Relaxed structures from a DFT study of Ge on In's site at the In core of the 30° Shockley partial in InP (F-43m)

They can include metastable forms and reference structures, such as a clean host or a free molecule. Learned potentials proposed many of the starting structures, and made any amorphous part.

The defect in the dipole's cell (GeIn287P288, charge -1), relaxed in r2SCAN:
576
Lattice="22.3452 -20.4671 0.9988 21.172 20.4671 -0.9253 0 0 16.707" pbc="T T T"
P 13.005 9.796 -0.408
In 27.543 7.224 -0.254
P 27.513 9.777 -0.256
In 15.429 10.646 -0.282
In 29.91 10.64 -0.338
P 15.457 13.215 -0.261
P 17.894 6.391 -0.228
P 25.141 6.377 -0.197
In 20.312 7.229 -0.192
P 20.284 9.785 -0.206
In 22.696 10.63 -0.202
P 22.698 13.187 -0.16
In 17.886 14.05 -0.175
In 25.104 14.037 -0.195
In 25.213 3.823 -0.137
P 17.955 16.61 -0.08
P 25.129 16.591 -0.109
In 20.382 17.474 -0.056
In 15.859 0.442 0.036
In 22.943 0.415 0.021
P 13.521 -0.481 0.142
In 28.007 -2.972 0.23
In 13.549 -3.034 0.295
P 32.986 -3.729 0.364
In 11.178 -6.566 0.487
In 32.949 -6.318 0.48
P 11.226 -4.052 0.498
P 8.74 -7.288 0.623
In 6.347 -3.007 0.743
In 35.422 -2.925 0.858
P 6.388 -0.444 0.877
In 4.054 0.47 0.998
P 42.924 -0.432 1.094
In 40.523 0.428 1.155
P 4.402 3.004 1.247
P 35.618 -0.397 1.309
In 6.858 3.833 1.308
P 6.92 6.392 1.419
In 35.924 3.902 1.532
P 9.972 -0.638 1.643
P 35.97 6.446 1.564
In 9.36 7.209 1.615
P 11.89 2.923 1.718
P 33.527 3.115 1.695
In 31.159 7.257 1.685
P 31.139 9.806 1.721
In 11.793 10.676 1.662
In 14.301 3.826 1.845
P 14.243 6.386 1.762
P 28.768 6.383 1.82
In 16.665 7.235 1.848
P 16.649 9.797 1.818
In 26.311 10.629 1.841
P 26.432 2.969 1.949
In 28.826 3.827 1.888
P 21.525 6.379 1.903
In 23.934 7.225 1.894
P 23.904 9.781 1.884
In 19.07 10.638 1.879
P 19.086 13.198 1.917
P 26.306 13.183 1.878
In 21.502 14.049 1.936
P 31.276 -0.455 1.969
P 19.186 2.977 1.954
In 21.596 3.823 1.968
P 21.559 16.607 2.03
In 23.973 17.471 2.003
P 24.197 -0.438 2.098
In 12.244 0.413 2.145
In 19.351 0.428 2.134
In 26.601 0.417 2.051
P 16.952 -0.427 2.184
P 19.518 -17.482 2.3
In 21.93 -16.619 2.251
P 22.001 -14.061 2.335
In 24.42 -13.21 2.341
In 21.998 -6.389 2.337
P 21.934 -3.834 2.259
In 17.103 -2.98 2.298
In 24.347 -2.99 2.264
In 17.204 -13.186 2.402
P 24.443 -10.65 2.37
P 17.203 -10.635 2.427
In 19.613 -9.789 2.376
In 26.866 -9.807 2.414
P 19.586 -7.235 2.357
P 26.856 -7.246 2.382
In 14.754 -6.406 2.447
P 14.711 -3.851 2.408
P 29.234 -3.837 2.351
In 31.653 -2.957 2.389
In 33.512 0.654 2.353
In 29.278 -6.396 2.457
In 9.964 -3.101 2.483
P 31.725 -10.679 2.557
In 12.376 -9.822 2.565
P 12.359 -7.274 2.609
P 34.162 -7.212 2.596
In 7.535 -6.438 2.72
In 36.595 -6.397 2.828
P 7.56 -3.888 2.781
In 7.821 0.428 2.81
P 36.658 -3.836 2.926
In 39.104 -3.007 3.023
P 2.954 -0.435 3.102
P 39.363 -0.457 3.247
In 0.562 0.436 3.158
In 36.981 0.381 3.376
P 8.131 2.929 3.379
P 37.095 2.964 3.578
In 10.591 3.725 3.748
P 10.582 6.312 3.725
In 34.776 7.277 3.669
In 32.377 3.987 3.808
P 32.349 6.511 3.793
In 12.998 7.215 3.832
P 13.004 9.791 3.769
In 29.933 10.642 3.825
P 17.885 6.38 3.949
In 27.56 7.236 3.913
P 27.528 9.79 3.916
In 15.428 10.64 3.902
P 15.453 13.206 3.93
P 15.527 2.972 3.97
P 30.038 2.966 3.959
In 17.951 3.821 4.025
In 25.221 3.822 4.033
P 25.157 6.378 3.975
In 20.304 7.226 3.985
P 20.284 9.785 3.968
In 22.698 10.636 3.974
P 22.712 13.196 4.013
In 17.878 14.044 4.012
In 25.122 14.053 3.98
In 30.119 0.388 4.097
P 22.822 2.97 4.061
P 17.939 16.603 4.119
P 25.187 16.615 4.063
In 20.361 17.465 4.131
P 27.734 -0.453 4.189
P 20.596 -0.434 4.205
In 15.66 0.426 4.235
In 22.992 0.419 4.182
P 23.121 -17.474 4.337
In 25.546 -16.613 4.342
In 20.723 -2.986 4.343
In 18.315 -16.623 4.4
P 25.625 -14.055 4.433
In 20.798 -13.206 4.43
P 23.207 -7.242 4.434
In 18.381 -6.391 4.449
P 18.322 -3.838 4.379
P 25.564 -3.846 4.373
In 27.981 -2.997 4.413
P 13.223 -0.437 4.368
P 18.389 -14.063 4.476
In 28.053 -13.21 4.499
P 20.812 -10.647 4.462
P 28.089 -10.646 4.514
In 16.005 -9.795 4.528
In 23.228 -9.8 4.456
P 15.978 -7.246 4.519
In 25.626 -6.403 4.459
P 32.988 -3.727 4.537
In 13.478 -2.985 4.474
P 13.604 -10.651 4.624
In 30.517 -9.797 4.626
P 30.531 -7.221 4.564
In 11.115 -6.36 4.671
In 32.95 -6.315 4.655
P 11.061 -3.771 4.691
P 8.738 -7.271 4.795
In 6.432 -3 4.911
In 35.45 -2.97 5.025
P 6.726 -0.44 5.002
In 4.28 0.428 5.139
In 33.588 0.653 5.147
P 42.87 -0.441 5.299
In 40.483 0.431 5.384
P 4.438 2.983 5.413
P 35.829 -0.469 5.505
In 6.881 3.815 5.463
P 6.93 6.379 5.582
In 35.951 3.905 5.679
P 35.98 6.449 5.743
In 9.364 7.206 5.783
In 11.792 10.674 5.836
P 11.841 2.885 5.924
P 33.566 3.104 5.868
P 14.229 6.362 5.943
In 31.143 7.291 5.903
P 31.133 9.832 5.914
In 14.271 3.794 6.034
In 28.815 3.833 6.025
P 28.76 6.39 5.999
In 16.654 7.22 6.026
P 16.647 9.784 5.997
In 26.311 10.622 6.013
P 19.192 2.977 6.125
P 26.423 2.97 6.129
In 21.602 3.822 6.139
P 21.528 6.377 6.075
In 23.938 7.222 6.062
P 23.904 9.777 6.056
In 19.069 10.629 6.055
P 19.093 13.189 6.093
P 26.3 13.175 6.058
In 21.507 14.046 6.108
P 31.464 -0.383 6.178
P 21.571 16.605 6.198
In 23.982 17.479 6.162
P 16.973 -0.435 6.281
P 24.161 -0.444 6.302
In 19.368 0.427 6.266
In 26.55 0.417 6.27
In 21.919 -16.615 6.432
P 21.926 -3.837 6.447
In 24.337 -2.995 6.447
P 19.506 -17.479 6.479
P 21.998 -14.057 6.514
In 24.415 -13.2 6.52
P 24.444 -10.642 6.547
P 19.583 -7.235 6.542
In 21.995 -6.392 6.519
P 14.712 -3.856 6.535
P 29.255 -3.817 6.523
In 17.103 -2.986 6.454
In 17.211 -13.184 6.576
P 17.205 -10.633 6.612
In 19.614 -9.789 6.557
In 26.868 -9.799 6.594
P 26.863 -7.237 6.558
In 14.76 -6.409 6.605
In 29.287 -6.382 6.631
In 31.673 -2.911 6.559
In 12.096 0.399 6.563
P 31.726 -10.683 6.732
In 12.376 -9.82 6.704
P 12.361 -7.275 6.7
P 34.158 -7.215 6.773
In 7.531 -6.457 6.904
In 9.927 -3.098 6.918
In 36.591 -6.401 7.019
P 7.53 -3.911 6.999
P 36.64 -3.839 7.133
In 39.08 -2.993 7.213
P 2.992 -0.426 7.197
In 7.677 0.447 7.233
In 0.596 0.436 7.289
P 39.287 -0.438 7.477
In 36.899 0.466 7.623
P 8.086 2.966 7.58
P 9.928 -0.629 7.748
P 37.096 3.015 7.765
In 34.764 7.289 7.839
In 10.56 3.744 7.94
P 10.573 6.326 7.905
P 13.005 9.793 7.944
In 32.363 3.896 7.956
P 32.36 6.447 7.968
In 12.995 7.217 8.008
In 29.911 10.638 8.015
P 15.557 2.975 8.143
P 29.999 3.004 8.131
P 17.895 6.39 8.124
In 27.546 7.224 8.093
P 20.285 9.784 8.145
P 27.514 9.777 8.096
In 15.431 10.637 8.079
In 22.698 10.629 8.149
P 15.461 13.204 8.109
In 30.186 0.461 8.21
P 22.812 2.968 8.241
In 17.968 3.837 8.197
In 25.214 3.821 8.212
P 25.143 6.375 8.155
In 20.312 7.228 8.159
P 22.7 13.185 8.191
In 17.888 14.044 8.184
In 25.106 14.036 8.155
P 25.131 16.59 8.242
P 27.801 -0.434 8.348
P 17.96 16.604 8.282
In 20.386 17.47 8.303
P 20.542 -0.431 8.392
In 15.859 0.442 8.388
In 22.946 0.415 8.376
P 23.132 -17.475 8.504
In 25.558 -16.615 8.501
P 25.574 -3.838 8.549
In 20.704 -2.983 8.523
P 13.521 -0.48 8.494
In 18.333 -16.614 8.586
P 25.629 -14.057 8.6
In 20.803 -13.203 8.611
P 20.819 -10.645 8.64
In 23.233 -9.797 8.635
P 23.215 -7.239 8.611
In 18.365 -6.387 8.628
In 25.633 -6.396 8.634
P 18.297 -3.831 8.559
In 13.549 -3.033 8.648
In 27.991 -2.984 8.579
P 18.394 -14.056 8.654
In 28.06 -13.223 8.666
P 28.089 -10.656 8.689
In 15.988 -9.79 8.704
P 15.957 -7.236 8.7
P 30.525 -7.227 8.74
P 32.965 -3.741 8.713
P 13.576 -10.626 8.801
In 30.516 -9.804 8.802
In 11.178 -6.565 8.84
In 32.943 -6.326 8.832
P 11.226 -4.051 8.851
P 8.741 -7.289 8.976
In 6.349 -3.008 9.094
In 35.4 -2.944 9.209
P 6.389 -0.445 9.231
In 4.056 0.469 9.352
P 42.937 -0.437 9.467
In 40.541 0.425 9.541
P 4.403 3.004 9.601
P 35.602 -0.4 9.677
In 6.858 3.833 9.661
P 6.92 6.392 9.773
In 35.946 3.905 9.872
P 35.972 6.448 9.912
P 9.971 -0.638 9.997
In 9.36 7.208 9.97
In 11.795 10.671 10.014
P 11.89 2.923 10.072
P 33.535 3.139 10.069
P 14.243 6.384 10.115
In 31.148 7.279 10.06
P 31.135 9.824 10.089
In 14.301 3.825 10.197
In 28.809 3.842 10.228
P 28.76 6.396 10.179
In 16.666 7.231 10.203
In 23.933 7.226 10.243
P 16.652 9.791 10.177
P 23.904 9.781 10.235
In 19.073 10.633 10.233
In 26.311 10.629 10.191
P 26.306 13.184 10.23
P 19.185 2.977 10.307
P 26.423 2.972 10.307
In 21.595 3.823 10.319
P 21.524 6.378 10.255
P 19.092 13.193 10.273
In 21.507 14.045 10.29
P 31.269 -0.456 10.357
In 26.585 0.42 10.426
P 21.566 16.603 10.386
In 23.978 17.469 10.357
P 16.95 -0.427 10.538
P 24.187 -0.438 10.464
In 12.244 0.412 10.498
In 19.349 0.428 10.486
In 21.939 -16.618 10.606
P 21.932 -3.834 10.616
In 24.344 -2.99 10.622
In 33.483 0.676 10.625
P 19.529 -17.483 10.655
P 22.004 -14.06 10.691
In 24.422 -13.209 10.695
P 24.443 -10.65 10.725
In 19.613 -9.79 10.729
P 19.586 -7.235 10.711
P 26.854 -7.246 10.736
In 21.998 -6.39 10.692
P 29.224 -3.837 10.702
In 17.103 -2.979 10.652
In 31.642 -2.971 10.739
In 17.207 -13.186 10.751
P 17.203 -10.635 10.78
In 26.865 -9.807 10.768
In 14.755 -6.404 10.802
In 29.276 -6.399 10.807
P 14.711 -3.849 10.762
In 9.964 -3.101 10.836
P 31.726 -10.68 10.913
In 12.376 -9.817 10.921
P 34.164 -7.216 10.946
P 12.359 -7.27 10.965
In 7.535 -6.438 11.072
P 7.56 -3.888 11.134
In 36.593 -6.389 11.187
In 7.822 0.429 11.163
P 36.646 -3.818 11.288
In 39.102 -3.013 11.377
P 2.965 -0.438 11.46
In 0.577 0.437 11.521
P 39.327 -0.459 11.621
In 36.951 0.398 11.737
P 8.132 2.93 11.732
P 37.115 2.969 11.918
In 34.777 7.274 12.018
In 10.591 3.725 12.102
P 10.583 6.312 12.079
P 13.006 9.791 12.123
In 32.359 3.987 12.164
P 32.351 6.505 12.16
In 13 7.214 12.186
In 29.926 10.655 12.187
P 15.526 2.972 12.324
P 30.019 2.99 12.309
P 17.886 6.378 12.304
P 25.149 6.383 12.33
In 20.305 7.224 12.338
In 27.549 7.244 12.269
P 20.286 9.783 12.322
P 27.523 9.797 12.272
In 15.429 10.642 12.255
In 22.699 10.634 12.328
P 15.455 13.21 12.282
In 25.124 14.052 12.333
P 22.814 2.972 12.415
In 17.951 3.819 12.379
In 25.211 3.828 12.387
P 22.715 13.194 12.368
In 17.883 14.042 12.364
P 25.19 16.613 12.418
In 22.98 0.421 12.541
In 30.122 0.425 12.458
P 17.944 16.602 12.469
In 20.366 17.464 12.482
P 20.587 -0.436 12.561
P 27.751 -0.443 12.558
In 15.659 0.426 12.588
P 23.127 -17.472 12.694
In 25.551 -16.611 12.697
P 18.32 -3.84 12.734
P 25.571 -3.839 12.73
In 20.721 -2.988 12.699
P 13.221 -0.436 12.722
In 18.34 -16.617 12.752
P 18.389 -14.059 12.828
P 25.627 -14.053 12.788
In 20.8 -13.203 12.785
P 20.814 -10.645 12.816
In 23.23 -9.796 12.81
P 23.211 -7.238 12.788
In 18.38 -6.394 12.803
In 25.631 -6.397 12.815
In 13.478 -2.984 12.829
In 27.989 -2.989 12.77
In 28.054 -13.208 12.854
P 28.089 -10.643 12.869
In 16.004 -9.798 12.881
P 15.977 -7.249 12.873
P 30.529 -7.218 12.916
P 32.978 -3.745 12.876
P 13.603 -10.655 12.978
In 30.517 -9.795 12.981
In 11.114 -6.358 13.026
In 32.952 -6.334 13.008
P 11.06 -3.769 13.046
P 8.734 -7.261 13.152
In 6.434 -2.999 13.265
In 35.404 -2.936 13.363
P 6.732 -0.44 13.357
Ge 33.551 0.702 13.406
In 4.288 0.429 13.494
P 42.866 -0.441 13.651
In 40.482 0.437 13.735
P 35.614 -0.36 13.845
P 4.441 2.984 13.768
In 6.883 3.817 13.817
P 6.932 6.382 13.937
In 35.961 3.866 14.016
P 35.959 6.413 14.092
In 9.366 7.209 14.137
P 33.574 2.956 14.166
In 11.796 10.675 14.191
P 11.841 2.886 14.278
P 14.23 6.362 14.297
In 31.137 7.295 14.26
P 16.648 9.785 14.349
P 31.131 9.835 14.269
In 14.271 3.795 14.388
In 28.796 3.848 14.379
P 21.525 6.378 14.431
P 28.753 6.401 14.353
In 16.655 7.22 14.379
In 23.934 7.224 14.419
P 23.902 9.779 14.413
In 19.07 10.628 14.409
In 26.308 10.624 14.371
P 19.094 13.189 14.446
P 26.299 13.176 14.414
P 31.62 -0.303 14.46
P 19.19 2.977 14.48
P 26.412 2.974 14.481
In 21.599 3.823 14.496
In 21.509 14.045 14.462
In 23.984 17.479 14.515
P 16.969 -0.436 14.635
In 19.363 0.427 14.622
In 26.543 0.422 14.628
P 21.572 16.604 14.55
P 24.157 -0.444 14.654
P 19.512 -17.474 14.837
In 21.926 -16.609 14.788
P 21.928 -3.839 14.801
In 17.102 -2.987 14.808
In 24.339 -2.994 14.803
P 22.001 -14.051 14.868
In 17.196 -13.203 14.929
In 24.419 -13.192 14.873
P 24.452 -10.632 14.901
In 19.607 -9.797 14.91
In 26.876 -9.783 14.948
P 19.581 -7.241 14.896
P 26.882 -7.215 14.912
In 21.993 -6.395 14.874
P 14.71 -3.858 14.889
P 29.296 -3.769 14.877
In 31.732 -2.882 14.912
In 12.099 0.4 14.918
P 17.197 -10.648 14.965
In 14.759 -6.411 14.959
In 29.309 -6.349 14.986
P 31.728 -10.679 15.086
In 12.376 -9.823 15.058
P 12.361 -7.277 15.053
P 34.161 -7.212 15.127
In 7.528 -6.452 15.262
In 9.927 -3.098 15.273
In 36.588 -6.373 15.356
P 7.529 -3.907 15.355
P 36.629 -3.799 15.457
P 2.994 -0.426 15.547
In 39.081 -2.985 15.556
In 0.599 0.438 15.636
In 7.679 0.448 15.588
P 39.233 -0.424 15.794
P 8.087 2.967 15.934
In 36.843 0.488 15.972
P 9.929 -0.629 16.102
P 37.087 3.028 16.122
In 34.763 7.276 16.195
In 10.561 3.746 16.295
In 32.375 3.839 16.297
P 10.574 6.327 16.258
P 32.37 6.401 16.289
In 12.995 7.22 16.362
In 30.239 0.474 16.546
P 15.557 2.976 16.497
P 29.995 3.006 16.467
P 22.812 2.968 16.596
In 17.967 3.838 16.552
P 20.54 -0.432 16.745
P 27.838 -0.425 16.672
P 23.134 -17.473 16.859
In 18.329 -16.609 16.939
In 25.559 -16.612 16.855
P 18.296 -3.834 16.911
P 25.588 -3.83 16.9
In 20.703 -2.984 16.875
P 18.389 -14.053 17.009
P 25.63 -14.054 16.953
In 20.801 -13.2 16.964
In 28.061 -13.219 17.019
P 28.092 -10.65 17.041
P 20.819 -10.643 16.993
In 23.235 -9.793 16.988
P 23.221 -7.235 16.963
In 18.363 -6.39 16.981
In 25.64 -6.389 16.988
In 15.985 -9.797 17.058
P 15.956 -7.242 17.053
P 30.531 -7.217 17.094
P 13.575 -10.638 17.152
In 30.518 -9.796 17.154
